Calculated properties

Formula & Case & Theory & Remark & Result \\
\hline
hydroxylated (101) surface of α-cristobalite SiO$_{2}$ with 4.9 single silanol groups nm⁻² & etch step (*O)2SiF2 + HCl(g) + H2O(g) → (*O)SiClF2 + *OH + H2O(g) (HCl breaking the Si-O back bond, with H2O as the proton's relay; once the site has reacted with 1 HF), surface unit cell of 1.63 nm² & r2SCAN+rVV10 & this method missed its lab check on barriers; a higher saddle may lie on the way; the saddle covers only a later part of the step; the saddle covers only part of the step & energy barrier from the adsorbed state 1.01 eV \\
β-Si$_{3}$N$_{4}$(0001) surface with 6.0 NH$_{2}$/nm² and 6.0 NH/nm² & reaction N-H* + SnMe4 → N-SnMe3* + CH4 (first ligand exchange), 1.50 nm² surface cell & HSE06-D3(BJ)//r2SCAN+rVV10 with a ωB97M-V cluster correction & r2SCAN+rVV10 missed its lab check on barriers & reaction barrier with respect to the adsorbed initial state 2.02 eV; E(TS) − E(separated reactants) 1.48 eV; E$_{a}$,rev (from adsorbed products) 2.40 eV; overall barrier height including desorption, max(E$_{j}$ − E$_{i}$) over all states i and later states j 2.02 eV \\
bare In$_{0.5}$Ga$_{0.5}$As(110) slab & etch step COF2(g) → COF (on 1 As) + F (on 1 In) (COF2 breaking its C-F bond), 1.46 nm² supercell & RPBE//r2SCAN+rVV10 & not checked against measurements; the alloy is an ordered stand-in; the path starts from an adduct; the saddle covers only a later part of the step & activation energy E$_{a}$ with respect to the adsorbed reactant state 0.03 eV; ΔE‡ measured from the separated reactants 0.25 eV; ΔE‡_overall (maximum of E$_{j}$ − E$_{i}$ with state j after state i) 0.25 eV \\
Si$_{0.5}$Ge$_{0.5}$(100)-(2×1) with one F per dimer atom & etch step (*Ge)GeF3 + *Ge-F → *Ge + *Ge + GeF4(g) (GeF4 leaving, with a neighbour's F; once the site has reacted with 2 F2), surface unit cell of 1.22 nm² & RPBE//r2SCAN+rVV10 & r2SCAN+rVV10 missed its lab check on barriers; a higher saddle may lie on the way; one random arrangement of the alloy; the saddle covers only a later part of the step & ΔE‡ 0.99 eV; highest overall barrier between any state and a later state, with the desorption step counted 0.99 eV \\
mono-H-terminated Si(111), one H per top-layer Si & etch step (*Si)GeBr3 + Br(g) → *Si• + GeBr4(g) (Br• breaking the last Ge-Si back bond, from the Ge side), surface unit cell of 1.15 nm² & RPBE//r2SCAN+rVV10 & r2SCAN+rVV10 missed its lab check on barriers; a barrierless path may exist; semilocal DFT tends to lower or remove radicals' barriers & energy barrier from the adsorbed state 0.58 eV; E$_{a}$,rev (from the adsorbed products) 1.23 eV; highest overall barrier between any state and a later state, with the desorption step counted 0.58 eV \\
hydroxylated m-HfO$_{2}$ ((-111)) with surface densities of 2.3 terminal OH, 2.3 bridging OH and 2.3 H$_{2}$O per nm² & reaction O-H* + ZnEt2 → O-ZnEt* + C2H6 (first ligand exchange), surface cell area 1.31 nm² & RPBE//r2SCAN+rVV10 & r2SCAN+rVV10 missed its lab check on barriers; other bonds change too & energy barrier measured from the adsorbed state 0.36 eV; apparent barrier referenced to separated reactants 1.38 eV; activation energy of the reverse reaction starting from the adsorbed products 1.35 eV; energetic span δE, max(E$_{j}$ − E$_{i}$) with state j after state i, desorption included 1.38 eV \\
Ge(100)-(2×1) with each dimer carrying SH on one atom and H on the other, SH always on the same side of the row & reaction S-H* + Si2Cl6 → S-Si(SiCl3)Cl2* + HCl (first ligand exchange; SiCl3 = trichlorosilyl), surface cell area 1.28 nm² & ωB97M-V//r2SCAN+rVV10 with a CCSD(T) cluster correction & r2SCAN+rVV10 missed its lab check on barriers & energy barrier measured from the adsorbed state 1.00 eV; apparent barrier referenced to separated reactants 0.52 eV; activation energy of the reverse reaction starting from the adsorbed products 0.42 eV; energetic span δE, max(E$_{j}$ − E$_{i}$) with state j after state i, desorption included 1.00 eV \\
hydroxylated ZnO (wurtzite) (0001), 5.6 bridging OH/nm^2 & reaction O-Sn(iPr)(NMe2)2* + H2O → O-Sn(iPr)(NMe2)(OH)* + HNMe2 (co-reactant's ligand exchange; following O-H* + Sn(iPr)(NMe2)3 → O-Sn(iPr)(NMe2)2* + HNMe2; the grafted Sn is bonded to one O and one OH of the surface), surface cell area 1.08 nm² & rev-vdW-DF2//r2SCAN+rVV10 & r2SCAN+rVV10 missed its lab check on barriers; a higher saddle may lie on the way; a lower path may exist; the barrier may be largely the molecule's release from another site; the polar slab has an unscreened field & energy barrier measured from the adsorbed state 1.01 eV; apparent barrier referenced to separated reactants -0.04 eV; activation energy of the reverse reaction starting from the adsorbed products 0.90 eV \\
clean (110) surface of InAs & etch step *InBr + Br2(g) → *InBr-Br + Br (on 1 As), where Br is shared with In (Br2 splitting its Br-Br bond; once the site has reacted with 1 Br2), surface unit cell of 1.57 nm² & rev-vdW-DF2//r2SCAN+rVV10 & not checked against measurements; a barrierless path may exist; a higher saddle may lie on the way; a lower path may exist; the saddle covers only a later part of the step & activation barrier relative to the initial state 0.23 eV; energy of the TS referenced to the separated reactants -2.12 eV \\
GaN(10-10) slab whose top Ga atoms each carry one NH$_{2}$ and whose top N atoms each carry one H & reaction N-GaCl2* + NH3 → N-GaCl(NH2)* + HCl (co-reactant's ligand exchange; following N-H* + GaCl3 → N-GaCl2* + HCl; the grafted Ga is bonded to one N and one NH2 of the surface), 0.99 nm² surface cell & rev-vdW-DF2//r2SCAN+rVV10 & r2SCAN+rVV10 missed its lab check on barriers; a higher saddle may lie on the way & reaction barrier with respect to the adsorbed initial state 0.71 eV; E(TS) − E(separated reactants) 0.28 eV; E$_{a}$,rev (from adsorbed products) 0.75 eV; overall barrier height including desorption, max(E$_{j}$ − E$_{i}$) over all states i and later states j 1.49 eV \\
clean copper (111) surface & reaction CoCp(CO)2 → Co(C5H5)(CO)* + CO* (dissociative adsorption), surface cell area 0.88 nm² & r2SCAN+rVV10 & this method missed its lab check on barriers; a structure isn't fully relaxed & energy barrier measured from the adsorbed state 0.25 eV; apparent barrier referenced to separated reactants -1.07 eV; reverse barrier 0.47 eV; overall barrier height, largest energy difference between any state and a later, higher one 0.25 eV \\
otherwise clean Ge(111)-2×2 with adatoms & reaction CH3* + H* → CH4(g) (recombinative desorption) at an adatom and the nearest rest atom (Ge-CH3 and Sn-H), 1.66 nm² cell & RPBE//r2SCAN+rVV10 & r2SCAN+rVV10 missed its lab check on barriers & forward reaction barrier, E$_{a}$,fwd 2.04 eV; activation energy of the reverse reaction starting from the adsorbed products 2.68 eV \\
H-covered InN(0001)-2×2 with N adatoms & reaction Al(CH3)3(g) + H* → Al(CH3)2* + CH4(g) (exchange with a surface group; the molecule's C atom bonds to the surface group's H atom, and the rest of the molecule stays on the surface) at a surface N adatom, 1.30 nm² cell & rev-vdW-DF2//r2SCAN+rVV10 & not checked against measurements & activation barrier relative to an intermediate 1.67 eV; apparent barrier referenced to separated reactants -0.64 eV; backward barrier from an intermediate 1.26 eV \\
OH-covered amorphous InGaZnO$_{4}$ (6.9 nm⁻²) & etch step *Zn + *OH + HF(g) → *Zn-F + H2O(g) (HF turning OH into H2O, with its F going to Zn), surface unit cell of 1.16 nm² & r2SCAN+rVV10 & not checked against measurements; one patch of a glass that a learned potential made; the saddle covers only part of the step; the surface is metastable, as it has a lower form & energy barrier from the adsorbed state 0.03 eV; energy of the TS referenced to the separated reactants -0.94 eV; E$_{a}$,rev (from the adsorbed products) 0.39 eV \\
bare 4H-SiC(11-20) & etch step COF2(g) → CO (on 1 C) + 2 F (each on 1 Si) (COF2 breaking its C-F bond), 1.07 nm² cell & r2SCAN+rVV10 & not checked against measurements; no saddle was found & activation barrier relative to the initial state 0.00 eV \\
otherwise adsorbate-free InP(110) surface & reaction H2(g) + Cl* → H* + HCl(g) (exchange with a surface group; the molecule's H atom bonds to the surface group's Cl atom, and the rest of the molecule stays on the surface) at a surface In atom, next to an H-covered P atom, in-plane cell area 1.47 nm² & rev-vdW-DF2//r2SCAN+rVV10 & not checked against measurements; the products lie above the transition state; the saddle covers only part of the step & activation barrier from the start of the path 0.45 eV; apparent barrier referenced to separated reactants 0.35 eV; energetic span δE, max(E$_{j}$ − E$_{i}$) with state j after state i, desorption included 1.29 eV \\